First-principles data

GGA-PBEsol gives tetragonal (P42/nmc) Hf0.5Zr0.5O2 with Sn on 6.25% of the cation sites (clamped to the polar phase's (111) plane at -2% biaxial strain, in its own lowest orientation, one quasi-random Hf15Zr15Sn2O64 cell) (remark: the same calculation in r2SCAN+rVV10 missed its lab check; the tetragonal cell is distorted, and is tetragonal only on average) an energy relative to the polar orthorhombic Pca2_1 film of 11.7 meV per formula unit.
DFT-LDA predicts that polar o-ZrO₂ with 6.25% of the cations replaced by Nd and 1.56% of the O sites left vacant as compensation (in-plane lattice fixed to the polar phase's (111) plane at -2% biaxial strain, most stable orientation of this phase, one Zr₃₀Nd₂O₆₃ special quasirandom structure) (remark: not checked against measurements) has an energy relative to the polar orthorhombic Pca2_1 film of 0.2 meV per formula unit.
r2SCAN+rVV10 gives polar orthorhombic (Pca21) Hf0.5Zr0.5O2 with Ti on 12.5% of the cation sites (clamped to the polar phase's (111) plane at -2% biaxial strain, in its own lowest orientation, one quasi-random Hf14Zr14Ti4O64 cell) (remark: not checked against measurements) an energy relative to the polar orthorhombic Pca2_1 film of -0.4 meV per formula unit.
HSE06 on r2SCAN+rVV10 geometries gives non-polar orthorhombic (Pbcn) HfO2 with Gd on 6.25% of the cation sites and compensating vacancies on 1.56% of the O sites (clamped to the polar phase's (001) plane at -2% biaxial strain, in its own lowest orientation, one quasi-random Hf30Gd2O63 cell) (remark: not checked against measurements) an energy relative to the polar orthorhombic Pca2_1 film of -11.0 meV per formula unit.
GGA-PBEsol gives Hf₀.₅Zr₀.₅O₂ (polar orthorhombic, No. 29) doped with Y and Ta on 6.25% and 6.25% of the cation sites respectively (in-plane lattice fixed to the polar phase's (001) plane at +2% biaxial strain, most stable orientation of this phase, one Hf₁₄Zr₁₄Y₂Ta₂O₆₄ special quasirandom structure) (remark: not checked against measurements) an energy relative to the polar orthorhombic Pca2_1 film of -10.7 meV per formula unit.
r²SCAN predicts that O-deficient, N-doped monoclinic HfO₂ (P21/c), 3.12% of anion sites holding N and 1.56% of O sites empty for charge neutrality (coherent with the polar phase's (111) plane at -2% biaxial strain, in its own energetically preferred orientation, Hf₃₂O₆₁N₂ simulation cell) (remark: not checked against measurements; the monoclinic phase is strongly distorted) has an energy relative to the polar orthorhombic Pca2_1 film of -7.4 meV per formula unit.
DFT-LDA gives orthorhombic antipolar HfO₂ (space group No. 61, Pbca) containing aluminum on 6.25% and tantalum on 6.25% of its cation sites (in-plane lattice fixed to the polar phase's (001) plane at -2% biaxial strain, most stable orientation of this phase, one Hf₂₈Al₂Ta₂O₆₄ special quasirandom structure) (remark: not checked against measurements) an energy relative to the polar orthorhombic Pca2_1 film of -24.2 meV per formula unit.
DFT-LDA predicts that polar orthorhombic (Pca21) ZrO₂ with Ti on 12.5% of the cation sites (in-plane lattice fixed to the polar phase's (001) plane at 0% biaxial strain, most stable orientation of this phase, one Zr₂₈Ti₄O₆₄ special quasirandom structure) (remark: not checked against measurements) has an energy relative to the polar orthorhombic Pca2_1 film of 0.0 meV per formula unit.
HSE06 on r2SCAN+rVV10 geometries gives polar o-HfO₂ with 6.25% of the cations replaced by Er and 1.56% of the O sites left vacant as compensation (in-plane lattice fixed to the polar phase's (001) plane at -2% biaxial strain, most stable orientation of this phase, one Hf₃₀Er₂O₆₃ special quasirandom structure) (remark: not checked against measurements) an energy relative to the polar orthorhombic Pca2_1 film of -34.7 meV per formula unit.
r²SCAN predicts that polar o-HfO₂ with 12.5% of the cations replaced by Gd and 3.12% of the O sites left vacant as compensation (in-plane lattice fixed to the polar phase's (001) plane at -2% biaxial strain, most stable orientation of this phase, one Hf₂₈Gd₄O₆₂ special quasirandom structure) (remark: not checked against measurements) has an energy relative to the polar orthorhombic Pca2_1 film of -24.0 meV per formula unit.
r2SCAN+rVV10 gives tetragonal (P42/nmc) ZrO2 with Zn on 3.12% of the cation sites and compensating vacancies on 1.56% of the O sites (clamped to the polar phase's (001) plane at -2% biaxial strain, in its own lowest orientation, one quasi-random Zr31ZnO63 cell) (remark: this method missed its lab check) an energy relative to the polar orthorhombic Pca2_1 film of 4.9 meV per formula unit.
DFT-LDA gives polar orthorhombic ZrO₂ (space group Pca2₁) (epitaxial constraint: polar phase (101), biaxial strain -3%, orientation chosen by lowest energy for this phase) (remark: not checked against measurements) an energy relative to the polar orthorhombic Pca2_1 film of 0.0 meV per formula unit.
GGA-PBEsol gives O-deficient, N-doped monoclinic ZrO₂ (P21/c), 3.12% of anion sites holding N and 1.56% of O sites empty for charge neutrality (coherent with the polar phase's (001) plane at +2% biaxial strain, in its own energetically preferred orientation, Zr₃₂O₆₁N₂ simulation cell) (remark: not checked against measurements) an energy relative to the polar orthorhombic Pca2_1 film of -88.5 meV per formula unit.
r²SCAN gives monoclinic HfO₂, space group P21/c, doped with calcium (6.25% of cation sites) and containing 3.12% compensating oxygen vacancies (in-plane lattice fixed to the polar phase's (001) plane at 0% biaxial strain, most stable orientation of this phase, one Hf₃₀Ca₂O₆₂ special quasirandom structure) (remark: not checked against measurements) an energy relative to the polar orthorhombic Pca2_1 film of -30.9 meV per formula unit.
r²SCAN gives antipolar orthorhombic (Pbca) Hf0.5Zr0.5O2 with La on 6.25% of the cation sites and Ta on 6.25% of the cation sites (clamped to the polar phase's (001) plane at +2% biaxial strain, in its own lowest orientation, one quasi-random Hf14Zr14La2Ta2O64 cell) (remark: not checked against measurements) an energy relative to the polar orthorhombic Pca2_1 film of -8.0 meV per formula unit.
HSE06 on r2SCAN+rVV10 geometries gives tetragonal P42/nmc Hf₀.₅Zr₀.₅O₂ with Er substituting 6.25% of the cation sites and charge-compensating vacancies on 1.56% of the O sites (in-plane lattice fixed to the polar phase's (111) plane at 0% biaxial strain, most stable orientation of this phase, one Hf₁₅Zr₁₅Er₂O₆₃ special quasirandom structure) (remark: the same calculation in r2SCAN+rVV10 missed its lab check) an energy relative to the polar orthorhombic Pca2_1 film of 24.9 meV per formula unit.
r2SCAN+rVV10 predicts that monoclinic HfO₂, space group P21/c, doped with yttrium (6.25% of cation sites) and containing 1.56% compensating oxygen vacancies (in-plane lattice fixed to the polar phase's (001) plane at +2% biaxial strain, most stable orientation of this phase, one Hf₃₀Y₂O₆₃ special quasirandom structure) (remark: not checked against measurements) has an energy relative to the polar orthorhombic Pca2_1 film of -64.5 meV per formula unit.
r²SCAN predicts that polar orthorhombic (Pca21) ZrO2 with Ga on 12.5% of the cation sites and compensating vacancies on 3.12% of the O sites (clamped to the polar phase's (001) plane at 0% biaxial strain, in its own lowest orientation, one quasi-random Zr28Ga4O62 cell) (remark: not checked against measurements; the polar phase is strongly distorted; the best-oriented polar phase is strongly distorted) has an energy relative to the polar orthorhombic Pca2_1 film of 0.0 meV per formula unit.
GGA-PBEsol predicts that monoclinic Hf₀.₅Zr₀.₅O₂, space group P21/c, doped with magnesium (6.25% of cation sites) and containing 3.12% compensating oxygen vacancies (in-plane lattice fixed to the polar phase's (111) plane at -2% biaxial strain, most stable orientation of this phase, one Hf₁₅Zr₁₅Mg₂O₆₂ special quasirandom structure) (remark: not checked against measurements; the monoclinic phase is strongly distorted) has an energy relative to the polar orthorhombic Pca2_1 film of -8.4 meV per formula unit.
GGA-PBEsol predicts that Ce-doped antipolar orthorhombic Pbca Hf₀.₅Zr₀.₅O₂ with 12.5% of the cation sites occupied by Ce (in-plane lattice fixed to the polar phase's (111) plane at +2% biaxial strain, most stable orientation of this phase, one Hf₁₄Zr₁₄Ce₄O₆₄ special quasirandom structure) (remark: not checked against measurements) has an energy relative to the polar orthorhombic Pca2_1 film of 4.7 meV per formula unit.
HSE06 on r2SCAN+rVV10 geometries predicts that polar orthorhombic (Pca21) ZrO₂ with Sn on 6.25% of the cation sites (in-plane lattice fixed to the polar phase's (001) plane at +2% biaxial strain, most stable orientation of this phase, one Zr₃₀Sn₂O₆₄ special quasirandom structure) (remark: not checked against measurements) has an energy relative to the polar orthorhombic Pca2_1 film of -13.1 meV per formula unit.
GGA-PBEsol predicts that monoclinic ZrO₂, space group P21/c, doped with barium (6.25% of cation sites) and containing 3.12% compensating oxygen vacancies (in-plane lattice fixed to the polar phase's (111) plane at 0% biaxial strain, most stable orientation of this phase, one Zr₃₀Ba₂O₆₂ special quasirandom structure) (remark: not checked against measurements; the monoclinic phase is strongly distorted) has an energy relative to the polar orthorhombic Pca2_1 film of 42.9 meV per formula unit.
r²SCAN predicts that tetragonal P42/nmc Hf₀.₅Zr₀.₅O₂ with Be substituting 3.12% of the cation sites and charge-compensating vacancies on 1.56% of the O sites (in-plane lattice fixed to the polar phase's (001) plane at -2% biaxial strain, most stable orientation of this phase, one Zr₁₆Hf₁₅BeO₆₃ special quasirandom structure) (remark: the same calculation in r2SCAN+rVV10 missed its lab check) has an energy relative to the polar orthorhombic Pca2_1 film of 18.1 meV per formula unit.
GGA-PBEsol predicts that N-substituted t-phase Hf₀.₅Zr₀.₅O₂ (space group P42/nmc), 3.12% of anion sites N, 1.56% of O sites vacant for charge compensation (in-plane lattice fixed to the polar phase's (001) plane at 0% biaxial strain, most stable orientation of this phase, one Hf₁₆Zr₁₆O₆₁N₂ special quasirandom structure) (remark: the same calculation in r2SCAN+rVV10 missed its lab check) has an energy relative to the polar orthorhombic Pca2_1 film of 35.5 meV per formula unit.